Computed values

| Formula | Symmetry | Method | Volume [Å³ per atom] |
|---|---|---|---|
| CdZn2Te3 | Cc | r2SCAN | 31 |